Calculated properties

* Ta2Mo2CN (Pm): r2SCAN meta-GGA crystal density 12.35 g/cm3, mean nearest-neighbor separation 2.124 Å, unit-cell edge length a 4.702 Å, length of lattice vector b 3.095 Å, c lattice constant 5.359 Å, β (conventional cell) 90.03 deg
* tetragonal CuAgSb (P4/nmm, tetragonal): r2SCAN meta-GGA crystal density 8.784 g/cm3, mean nearest-neighbor separation 2.663 Å, unit-cell edge length a 4.109 Å, c lattice constant 6.563 Å, average nearest-neighbor distance at the 9-coordinate Cu site 2.820 Å
* Li4OI2 (I4/mmm): DFT (PBEsol) crystal density 3.951 g/cm3, mean nearest-neighbor separation 2.206 Å, unit-cell edge length a 4.061 Å, c lattice constant 15.17 Å, mean radius of the first coordination shell around the lithium site 1.973 Å
* CsAcSe2 (P63/mmc): r2SCAN meta-GGA crystal density 5.522 g/cm3, mean nearest-neighbor separation 3.280 Å, unit-cell edge length a 4.621 Å, c lattice constant 16.84 Å, average nearest-neighbor distance at the 3-coordinate Se site 3.143 Å
* monoclinic HgTlGaSnBr4 (Cm, monoclinic): r2SCAN meta-GGA crystal density 5.832 g/cm3, mean nearest-neighbor separation 3.002 Å, unit-cell edge length a 13.68 Å, length of lattice vector b 4.389 Å, c lattice constant 9.420 Å, β (conventional cell) 113.2 deg
* rhombohedral ordered Ga1.5Al0.5O3 (R-3, rhombohedral): r2SCAN meta-GGA crystal density 5.738 g/cm3, mean nearest-neighbor separation 1.894 Å, unit-cell edge length a 8.246 Å, c lattice constant 9.795 Å, avg. distance from Al to its 6 NNs 1.887 Å
* tetragonal LaAs2O4I (P4/mmm, tetragonal): r2SCAN meta-GGA crystal density 5.996 g/cm3, mean nearest-neighbor separation 2.294 Å, unit-cell edge length a 3.767 Å, c lattice constant 9.359 Å, average nearest-neighbor distance at the 4-coordinate As site 2.068 Å
* tetragonal AuAlS2 (I-42d, tetragonal): r2SCAN meta-GGA crystal density 5.742 g/cm3, mean nearest-neighbor separation 2.327 Å, unit-cell edge length a 5.621 Å, c lattice constant 10.55 Å, average nearest-neighbor distance at the 4-coordinate Au site 2.520 Å